Calculated properties

Formula; Symmetry; Case; Theory; Remark; Result
amorphous InGaZnO4 (cooled at 3 K/ps); -; "Zn atom (bonded to 5 O; 2.53 Å from the defect) at interstitial H (charge -1; as H on metal; nearest metals Ga at 1.6 Å, Zn at 1.8 Å, Zn at 2.5 Å, Ga at 2.6 Å and Zn at 2.7 Å)"; LAK on r2SCAN geometries; "such values missed their lab check; a learned potential made the glass; usually not the lowest form at this charge"; zinc-67 quadrupolar coupling C_Q 17.6 MHz
amorphous In-Ga-Zn oxide (In:Ga:Zn = 3:1:1); -; "In atom (neighbours O at 2.07, 2.13, 2.17 and 2.40 Å; H at 1.82 Å; nearest metal Ga at 3.13 Å; 1.82 Å from the defect) at interstitial H (charge -1; as H on metal; nearest metals In at 1.8 Å, In at 2.2 Å, Ga at 2.6 Å, In at 2.8 Å and In at 3.4 Å)"; HSE06 ΔSCF on r2SCAN geometries; "not checked against measurements; a learned potential made the glass; usually not the lowest form at this charge; includes a lasting rearrangement of the glass; without the cell's charged background, about 0.2 eV higher per unit of positive charge"; indium 3d core-level binding energy minus its mean value in the film without defects 0.14 eV
an isolated pair of neutral Rb and Sr atoms; -; lowest electronic state found, head-on collision, by centre-of-mass energy; scalar-relativistic r2SCAN; not checked against measurements; "apsis of the collision at 1000 eV 0.633 angstrom; apsis of the collision at 3000 eV 0.4512 angstrom"
SrTiO3 perovskite; -; (001) film at +0.5% biaxial strain, space group Ima2, pseudocubic axes a ≤ b, single domain at 0 K and fixed strain; DFT-LDA; "the same calculation in r2SCAN+rVV10 missed its lab check; the cell is polar, so this may be a frozen ferroelectric's response; its symmetry isn't settled; omits the quantum motion that keeps real SrTiO3 non-polar"; "secant permittivity along the film normal between ±1 MV/cm 180; out-of-plane polarization change ΔP⊥ under an applied field of 1 MV/cm 15.83 μC/cm2; energy stored per unit volume at a through-thickness field of 1 MV/cm 6.09 J/cm³"
gas-phase dissociative electron attachment e⁻ + GeMe2Cl2 → GeMeCl2⁻ + CH3; -; -; B2GP-PLYP-D3(BJ)//ωB97X-D3(BJ); not checked against measurements; thermodynamic threshold energy at 0 K 0.51 eV
amorphous-phase Ga2O3; -; "H atom (of a hydroxyl; nearest O at 0.972 and 2.12 Å; its O has Ga at 1.92 Å (which has 5 O), Ga at 1.99 Å (6 O)) at interstitial H (charge -1; as a hydroxyl; nearest metals Ga at 2.3 Å, Ga at 2.5 Å, Ga at 2.6 Å, Ga at 2.9 Å and Ga at 3.2 Å)"; LAK on r2SCAN geometries; "such values missed their lab check, which had only other elements; a learned potential made the glass; metals trap two of the electrons, and in HSE06 such forms are almost never as stable as charge +1; includes a lasting rearrangement of the glass"; "²H quadrupole coupling constant C_Q 0.275 MHz; ηQ 0.06"
iridium; Fm-3m; substitutional Cl dopant; GGA-PBEsol; "not checked against measurements; may not be converged with the cell's size"; site energy of Cl relative to its most favourable site, E_f − E_f,min 0.00 eV
As-site-doped InAs (F-43m) with 5.6×10²⁰ Se atoms per cm³ (3.12% of that sublattice); -; periodic doping, neutral charge state, lattice vectors held at pristine r2SCAN+rVV10 values, SOC off; LAK on r2SCAN geometries; "not checked against measurements; the sampled k-points may miss some valleys"; Fermi level relative to the conduction band minimum of the undoped host at the same electron concentration with a jellium background 1.182 eV
gas-phase dissociation AsMe2(NCO) → AsMe(NCO) + CH3; -; -; r2SCAN-D4//ωB97X-D3(BJ); not checked against measurements; bond dissociation energy at 0 K 2.47 eV
hydroxylated m-ZrO2(-111) surface (4.5 bridging OH/nm²); -; "reaction [C4H10O3P]H* + Ru(EtCp)2 → [C4H10O3P]Ru(EtCp)* + EtCpH (Ru(EtCp)2 = bis(ethylcyclopentadienyl)ruthenium) at a full inhibitor layer of butylphosphonic acid (bound by BuPO3H2 + OH* → PC4H10O3* + H2O; 4.5 per nm²), 1.33 nm² periodic slab, gas held at 10 Pa"; transition-state theory on ωB97M-V//r2SCAN+rVV10; "not checked against measurements; the reference layer relaxed to a lower form; with estimated vibrations"; "Arrhenius activation energy for reaction from the adsorbed state (250 °C) 3.18 eV; log10 of the rate constant from the adsorbed state in s⁻¹ at 250 °C -18.2; log10 of the backward rate constant (s⁻¹) at 250 °C 3.6; Arrhenius desorption energy E_des of the gaseous product, T = 250 °C 0.94 eV; log10 of the desorption rate constant of the gaseous product in s⁻¹ at 250 °C 7.3; base-10 logarithm of the reactive sticking coefficient, 250 °C -28.1"
Ce-doped wurtzite Zn0.67Mg0.33O with Ce on 4.17% of cation sites and charge-compensating vacancies on 4.17% of cation sites; -; fully relaxed, single Zn28Mg16Ce2O48 SQS, single domain; r2SCAN+rVV10; this method missed its lab check; "piezoelectric charge coefficient (d33) 24.5 pm/V; piezoelectric charge coefficient (d31) -9.8 pm/V; piezoelectric charge coefficient (d15) -9.4 pm/V; d33,f (clamped film, along c) 10.65 pm/V"
Ruddlesden-Popper Ca2ZrO4; -; (001) film at -2% biaxial strain, space group Pbca; r2SCAN+rVV10; not checked against measurements; "effective coordination number (ECN) of zirconium 6; maximum Zr displacement from the ideal position 0.00 angstrom; maximum O displacement from the ideal position 0.62 angstrom"
rutile TiO2 codoped with 1 In_Ti and 1 Cl_O per 8 f.u.; -; minimum-energy configuration among those examined, no residual stress, sp. gr. Cm, rutile parent-cell axes (a ≤ b); r2SCAN+rVV10; "not checked against measurements; undoped rutile TiO2 comes out much too soft; includes local shifts around the defects"; "mean polar off-centring of titanium along the a axis 0.085 angstrom; average polar displacement of Ti along b 0.078 angstrom; site-averaged Ti polar displacement δc 0.000 angstrom"
surface step CH3NCCH2* + O* → CH3NCCH* + OH* on the (10-11) face of ruthenium; -; -; RPBE//rev-vdW-DF2; -; reaction barrier referenced to the separately adsorbed reactants 1.55 eV
amorphous oxide of In and Zn in the atomic ratio 1:2; -; "O atom (neighbours Zn at 2.08 Å (which has 5 O), Zn at 2.09 Å (4 O), In at 2.12 Å (5 O), In at 2.12 Å (6 O); 2.42 Å from the defect) at interstitial H (charge 0; as H on metal; nearest metals Zn at 1.8 Å, Zn at 1.8 Å, Zn at 1.9 Å, Zn at 2.8 Å and In at 3.2 Å)"; HSE06 on r2SCAN geometries; "a learned potential made the glass; this form is never the stable one in HSE06"; "Fermi contact coupling A_iso of ¹⁷O -29.6 MHz; principal ¹⁷O hyperfine coupling constant of smallest magnitude -13.6 MHz; intermediate-magnitude ¹⁷O A-tensor principal component -13.7 MHz; oxygen-17 principal hyperfine parameter A of largest magnitude -61.4 MHz"
gas-phase dissociation SH(OiPr) → S(OiPr) + H; -; -; r2SCAN-D4//ωB97X-D3(BJ); not checked against measurements; bond dissociation energy at 0 K 3.10 eV
Si(100)-(2×1), with one OH and one H on each dimer, and every OH on the same side of the row; -; "O atom (in Cl2MoO2; bonded to Mo) of reacted MoO2Cl2 (inserted into a surface Si-Si bond), coverage 0.85 per nm²"; HSE06 ΔSCF on r2SCAN+rVV10 geometries; "its lab check passed, but had no case like this; other products may be lower; less sure, as electrons probably drifted into a level that the hole pulls down"; O 1s binding energy (referenced to the vacuum level of the adsorbate-free surface, calibrated to one measured line) 535.60 eV
gas-phase dissociative ionization e⁻ + GaBr3(NCMe) → GaBr2(NCMe) + Br⁺ + 2 e⁻; -; NCMe: acetonitrile; r2SCAN-D4//ωB97X-D3(BJ); not checked against measurements; thermodynamic threshold energy at 0 K 15.54 eV
moly disilicide; I4/mmm; free-standing (001) slab, 1.17 nm thick,, 9-atomic-layer slab, both surfaces Si-terminated, unrelaxed spacing of 1.29 Å to the subsurface Mo layer, ordered H adlayer (9.7 atoms/nm²) on the top surface, T = 300 K, transport along [010]; r2SCAN meta-GGA; not checked against measurements; "conductance per unit width in the ballistic limit (Fermi energy shifted by -0.2 eV) 5.59 G₀/nm; conductance per unit width in the ballistic limit (Fermi energy shifted by -0.1 eV) 5.53 G₀/nm; conductance per unit width in the ballistic limit (Fermi energy shifted by +0.1 eV) 5.12 G₀/nm; conductance per unit width in the ballistic limit (Fermi energy shifted by +0.2 eV) 5.00 G₀/nm"
gaseous C2H5I; -; name: iodoethane; r2SCAN-D4//ωB97X-D3(BJ); -; AIE 9.09 eV
non-crystalline In–Ga–Zn oxide with [In]:[Ga]:[Zn] = 1:1:4; -; Zn atom (bonded to 4 O at 1.93 to 2.05 Å), pristine, quenched model 2; HSE06 on r2SCAN geometries; "such values missed their lab check; a learned potential made the glass"; zinc-67 quadrupolar coupling C_Q -18.0 MHz
gallium mononitride; P6_3mc; substitutional Te on the N site at the (11-20) prismatic stacking fault, R = 1/2[1-101], q = +1; r2SCAN meta-GGA; not checked against measurements; ΔE_seg (site adjacent to the fault plane, nearest position, negative = segregation favored) -0.904 eV
N dangling bond (backed by two Si) near the interface of SiO2 on Si3N4 (model 2); -; within non-crystalline Si3N4, 5.1 Å from interface no. 1; r2SCAN meta-GGA; "one site in one model; the glass itself may hold the carrier; the same calculation in HSE06 missed its lab check"; thermodynamic charge-state transition energy (0/-1) measured from the valence band top of amorphous Si3N4 0.52 eV
copper impurity at the CSL Σ3 (112)[1-10] symmetric tilt boundary in face-centred cubic rhodium; -; one solute per 0.71 nm² of boundary area; RPBE; only its sign in r2SCAN was checked against measurements; Rice-Wang change in work of separation per solute atom, solute left in its as-cleaved position (negative if embrittling) -0.24 eV
m-hafnium(IV) oxide; -; Mo substitutional on Hf, charge 0, spin 1, about C1 symmetry, nucleus: Hf with 7 O at 2.05 to 2.25 Å, 3.42 Å from the atom with the most spin; HSE06 hybrid DFT; "hardly checked against measurements for such a metal; the isotropic part lacks core polarization"; "isotropic hyperfine coupling constant of ¹⁷⁷Hf 6.85 MHz; axial hyperfine constant b of hafnium-177 with A∥ = a + 2b 0.30 MHz"
gas-phase dissociation Ta(O)H(OiPr)2⁻ → TaO(OiPr)2⁻ + H; -; -; ωB97M-V//ωB97X-D3(BJ); "not checked against measurements; the ion is at best metastable; a dipole-bound anion wouldn't show in this basis"; E_diss at 0 K 2.46 eV
β-Si3N4(10-10) with 4.5 NH2 and 4.5 NH per nm²; -; "band of the bend of NH bonded to two Si (mixed with the antisymmetric Si-N stretch of NH bonded to two Si; 6 modes per cell), 1.3 nm² cell"; GGA-PBEsol; such values missed their lab check in r2SCAN+rVV10; intensity-weighted mean harmonic frequency 1135 1/cm
tantalum(III) nitride; P-6m2; isostructural with WC, held at 4 GPa isostatic pressure; RPBE; -; "length of lattice vector a 2.951 angstrom; lattice parameter c 2.902 angstrom"
NiCl2(10-14); -; reaction Ni* + 2 Cl* + N2H4(g) → Ni vacancy + NiCl2(N2H4)(g) at a top Ni atom (originally bonded to 5 Cl), surface area of 1.44 nm² per cell; RPBE//r2SCAN+rVV10; not checked against measurements; overall reaction energy per atom removed 0.51 eV
gas-phase electron-impact dissociative ionization SiH3(OH) + e⁻ → H⁺ + SiH2(OH) + 2e⁻; -; -; ωB97M-V//ωB97X-D3(BJ); not checked against measurements; thermodynamic threshold energy at 0 K 17.40 eV
titanium monosilicide; Pnma; randomly distributed Ti vacancies, 3.1 defects per 100 lattice sites, i.e. 6% of the Ti sublattice, static lattice, directionally averaged; LDA + Kubo-Greenwood on PBEsol geometries; "not checked against measurements; may be somewhat high, as the method gives the perfect crystal a resistivity too; the host has few or slow carriers, so it may be off severalfold"; "residual (zero-temperature) resistivity 149 μΩ cm; specific residual resistivity of the defects ρ0/c 48 μΩ cm per % of sites"
Al on Pd's site in amorphous Pd80Si20; -; mean over sites; PBEsol on r2SCAN geometries; "not checked against measurements; a learned potential made the glass"; substitution energy relative to bulk Al and bulk Pd -0.96 eV